## ScTi2N in P6_3/mmc, No. 194
MACE-MPA-0 (machine-learned potential) results
lowest optical phonon at the zone centre (negative if imaginary): 43.93 cm⁻¹

## ZrHf2SiS8 in P-42m, No. 111
GAM results
electron effective mass: 0.50 electron masses

## δ-Pd2Al3 in P-3m1, +1% uniaxial strain along [1-100]
rSCAN results
density of states within about 0.2 eV of the Fermi level: 0.216 states/eV per atom

## Al5PtCu4 in P4/mmm, No. 123
EAM (force field) results
elastic constant C11: 61.93 GPa
elastic constant C12: 94.90 GPa
elastic constant C13: 86.35 GPa
elastic constant C33: 174.9 GPa
elastic constant C44: 41.06 GPa

## B4N2PSb in Cm
r²SCAN results
calculated band gap: 0.0 eV

## MnMg2CaSe4 in Fmmm, No. 69
r²SCAN results
remark: doubtful
hole mass (harmonic mean over directions): 0.743 m_e

## Al3NiCoPdHf3 in P-6, No. 174
r²SCAN results
formation energy: -0.7 eV per atom

## Ga2Co2Se5 in P-3m1, No. 164, 3 GPa
HSE06 results
calculated band gap: 0.0 eV

## AlCr4CuSe8 in F-43m, No. 216, [110] axis strained uniaxially by -1%
PBEsol results
largest spin moment on one atom: 2.752 μB
energy relative to the unstrained cell: 0.617 meV/atom
uniaxial stress, positive in tension: -0.923 GPa

## TaNiSr2O6 in Fm-3m, No. 225
PBEsol+SOC results
magnetic moment: 0.1 μB per atom

## Cu2CdGeS3Se in Cm
PET-OMat-S (machine-learned potential) results
shear modulus (Hill average): 25.39 GPa
Young's modulus (Hill average): 67.38 GPa
Poisson's ratio (Hill average): 0.327
longitudinal speed of sound in a polycrystal: 4.537 km/s
transverse speed of sound in a polycrystal: 2.302 km/s
elastic Debye temperature: 278.0 K

## Mg8Te3Se5 in Cm, No. 8
SOGGA results
electron effective mass: 0.19 electron masses

## HgZn3STe3 in R3m
MS-B86bl results
remark: doubtful: the cell isn't fully relaxed
formation energy: -0.4 eV per atom

## Mg4SrGe3 in P4/mmm, No. 123
revTPSS results
density of states within about 0.2 eV of the Fermi level: 0.195 states/eV per atom

## CsRbCu4As2 in Pmm2
WC results
volume: 23 Å³ per atom

## BiGd4SbN4 in P4/mmm, No. 123, in the unit cell of Gd4BiSbO4
PBEsol results
bulk modulus: 54 GPa

## D8m Mo5Si3, [110] axis strained uniaxially by +0.75%
r²SCAN results
mean transverse strain: -0.201 %

## Al3NiCoIrZr3 in P-6, No. 174, +3.6% biaxial strain in (0001), no Poisson relaxation
PBEsol results
density of states within about 0.2 eV of the Fermi level: 0.551 states/eV per atom
mean in-plane stress, positive in tension: 10.52 GPa

## InTlF6 in R-3, No. 148, in the unit cell of BiInF6
r²SCAN results
calculated smallest direct gap: 3.272 eV

## MoZr4N3 in P6_3/mmc, No. 194
AM05+SOC results
density of states within about 0.4 eV of the Fermi level: 0.615 states/eV per atom

## PtFe3Hf4 in Pmmm, No. 47, ferromagnetic
r²SCAN results
formation energy: -0.4 eV per atom

## NiW2Ta3 in Cmmm, No. 65
MACE-MPA-0 (machine-learned potential) results
shear modulus (Hill average): 84.14 GPa
Young's modulus (Hill average): 226.2 GPa
Poisson's ratio (Hill average): 0.344
longitudinal speed of sound in a polycrystal: 4.644 km/s
transverse speed of sound in a polycrystal: 2.264 km/s
elastic Debye temperature: 298.4 K

## Ni2Mn3PtFe2 in R3m, No. 160, in the unit cell of Fe2CoMn3Ni2
r²SCAN results
magnetic moment: 2.3 μB per atom

## AlK3F6 in I4/mmm, No. 139
HSE06 results
density: 2.490 g/cm³
mean distance to the nearest neighbour: 2.040 Å
lattice constant a: 6.248 Å
lattice constant c: 8.825 Å
mean distance from the K site to its first shell of neighbours: 2.568 Å

## NiPd2Fe8Mn in Pmm2, No. 25
r²SCAN results
density of states within about 0.4 eV of the Fermi level: 0.743 states/eV per atom
spin polarisation near the Fermi level: -61.03 %
largest spin moment on one atom: 3.321 μB

## TaAu3Se4 in P-42m, No. 111
LDA results
remark: doubtful: it includes the strain energy of another functional's geometry
energy relative to the P-43m order: 48.99 meV/atom

## UHg2 in P6/mmm, +3.6% biaxial strain in the (0001) plane
HSE06 results
density of states within about 0.2 eV of the Fermi level: 0.390 states/eV per atom
spin polarisation near the Fermi level: 7.73 %
largest spin moment on one atom: 2.789 μB
energy relative to the unstrained cell: 23.82 meV/atom
mean in-plane stress, positive in tension: 4.269 GPa

## Ti3NbMn4 in Pmmm, +2.25% shear strain between [010] and [100]
r²SCAN results
mean distance to the nearest neighbour: 2.556 Å
shortest distance from Mn to its first shell of neighbours: 2.547 Å
longest distance from Mn to its first shell of neighbours: 2.622 Å

## C5H4N2O3Se2 in P-1, No. 2
r²SCAN+D4 results
calculated smallest direct gap: 2.612 eV

## InAu2Sb in P4/mmm, No. 123
SevenNet-l3i5 (machine-learned potential) results
elastic constant C44: 5.12 GPa
Poisson's ratio (Hill average): 0.434
longitudinal speed of sound in a polycrystal: 2.830 km/s
transverse speed of sound in a polycrystal: 0.966 km/s
elastic Debye temperature: 113.3 K

## Zn4Rh8CdMgSi2 in I4/mmm, No. 139
PBEsol results
bulk modulus: 196 GPa

## AgLaOSe in P4/nmm, No. 129
LDA results
hole mass (harmonic mean over directions): 0.414 m_e